Simulation summary

Formula; Space group; System; Theory; Remark; Result
C54 TiSi2; Fddd; Mn substituting for Ti, 1 in 12; GGA-PBEsol; -; D(E) averaged from about 0.4 eV below to about 0.4 eV above EF 0.364 states/eV per atom
BiAsSb₂S₆; Cm, monoclinic; -; optB86b-vdW; -; calculated energy band gap 0.81 eV
FeBr₃; R3̄, rhombohedral; point defect Va_{Fe}⁰, 32-atom supercell; rev-vdW-DF2; -; "average nearest-neighbor outward relaxation at the defect site 0.117 angstrom; maximum host-atom displacement 0.282 angstrom"
TaWS4; -; sheet; GGA-PBEsol; -; D(E) averaged from about 0.4 eV below to about 0.4 eV above EF 0.412 states/eV per atom
Th₂GaH₄; I4/mcm, tetragonal; point defect Sn_{Ga}, on 1 of 6 sublattice sites; r²SCAN; -; substitutional energy -0.25 eV
SnGeSi; Pm; neutral Sn-on-Si antisite (next to 2 Ge, 1 Si and 1 Sn), 24-atom cell, from the pure elements; PET-OMAD-S (machine-learned potential); -; formation energy E_f 0.08 eV
InGaAl₄N₆; Cm, monoclinic; point defect Va_{N}⁰ (site 5 of 6), 36-atom supercell, referenced to the pure elements; PBE+D3; doubtful: it includes the strain energy of another functional's geometry; formation energy E_f 3.10 eV
ordered Sc₀.₆In₀.₄N (100) surface; C2/m, monoclinic; 14.0 Å thin film; GGA-PBEsol; -; EA 3.58 eV
RhCo₂; Immm, orthorhombic; -; MACE-MPA-0 (machine-learned potential); -; lowest zone-center optical phonon frequency (negative if imaginary) 145.3 cm⁻¹
MgSnSSe; R3m, rhombohedral; point defect Al_{Mg}, on 1 of 7 sublattice sites; LDA; -; substitutional energy 1.50 eV
SbVSe₄; P6̄m2, hexagonal; -; LDA; -; "D(E) averaged from about 0.4 eV below to about 0.4 eV above EF 0.591 states/eV per atom; spin polarisation near the Fermi level -11.80 %; maximum spin magnetic moment on a single atom 0.783 μB"
ordered Mg₀.₇₅Cd₀.₂₅I₂; -; two-dimensional crystal; PBE+D4; doubtful: it includes the strain energy of another functional's geometry; E_mix (reference: CdI₂ and MgI₂ sheets of the same type) 3.347 meV per atom
SnGeSb2; R3m; (11-20) surface, 7.3 Å film; LDA; -; γ_surf 0.43 J/m²
Si2GeO6; C222; -; GGA-PBE; doubtful; hole effective mass (harmonic mean over directions) 2.894 m₀
ordered AlSe₀.₅S₀.₅; -; point defect Cd_{Al} (next to 1 Al and 3 S) in a sheet, doped with 12.5% cadmium; r2SCAN+D3(BJ); doubtful; EA 6.17 eV
Y₂TaNbO₇N; P1, triclinic; two dopants in close proximity; PBE0; -; "calculated largest Eg near the Fermi energy 3.959 eV; calculated ε(lowest unoccupied) − ε(highest occupied) 3.959 eV"
LiO₄I; I4₁/a, tetragonal; -; PBE+D3(BJ); doubtful: the cell is unstable against strain in DFT; "elastic constant C11 66.40 GPa; elastic constant C12 48.29 GPa; elastic constant C13 27.32 GPa; elastic constant C33 29.03 GPa; elastic constant C44 15.39 GPa"
ordered ZnSe₀.₅S₀.₅; P4̄m2, tetragonal; point defect Liᵢ⁰, +2% biaxial (001) strain, 32-atom supercell, elemental reference states; PBE+D3(BJ); doubtful: it includes the strain energy of another functional's geometry; formation energy E_f 0.59 eV
MoAl₅; R3̄c, rhombohedral; point defect Nb_{Mo}, on 1 of 8 sublattice sites; r²SCAN; -; substitutional energy -0.18 eV
Cs3KTa2Cl12; P-4m2; -; GGA-PBE; -; E_mix (ref. Cs₂TaCl₆ and K₂TaCl₆, both Fm3̄m) 2.846 meV per atom
Ga₂AlAs₃ (010) surface; Cm, monoclinic; 12.1 Å thin film; GGA-PBEsol; -; γ_surf 0.77 J/m²
BaTaS3; P63/mmc; (10-10) surface, 17.7 Å film; GGA-PBEsol; -; γ_surf 0.30 J/m²
In₅AlP₆; Pm, monoclinic; point defect Va_{P}⁰ (site 6 of 6), 24-atom supercell; WC; doubtful; "total magnetic moment per cell 0.153 μB; maximum spin magnetic moment on a single atom 0.011 μB"
ordered Si₁.₅Ge₀.₅C (100) surface; Imm2, orthorhombic; 8.0 Å thin film; GGA-PBEsol; -; γ_surf 1.62 J/m²
ZnCdNi₄O₈; I4̄m2, tetragonal; -; MS2; -; "D(E) averaged from about 0.4 eV below to about 0.4 eV above EF 0.335 states/eV per atom; spin polarisation near the Fermi level 99.96 %; maximum spin magnetic moment on a single atom 0.954 μB"
ZrSe₂; -; two-dimensional crystal; PET-MAD-S 1.6 (machine-learned potential); -; maximum phonon frequency at Γ (simulation cell) 253.9 cm⁻¹
MnP-type ZrTe (010) surface; -; 7.6 Å thin film; PET-OMat-S (machine-learned potential); -; γ_surf 0.85 J/m²
ordered Hf₀.₇₅Zr₀.₂₅O₂; Pmm2, orthorhombic; point defect Va_{Hf}⁰ (site 2 of 2), 24-atom supercell, referenced to the pure elements; SevenNet-l3i5 (machine-learned potential); -; formation energy E_f 16.37 eV
LiRuIn2; Fm-3m; (110) surface, 6.8 Å film; r²SCAN; -; vacuum work function 4.32 eV
ordered Sn₀.₂Si₀.₈; C2/m, monoclinic; point defect Mg_{Si} (site 4 of 4), on 1 of 24 sublattice sites; r2SCAN0; doubtful; "total magnetic moment per cell 0.497 μB; maximum spin magnetic moment on a single atom 0.041 μB"
SnPtS4; C2/m; -; LDA; -; hole effective mass (harmonic mean over directions) 0.544 m₀
Tl₂AlInSe₄; I4̄2m, tetragonal; -; GGA-PBEsol; -; ΔEf -0.59 eV/atom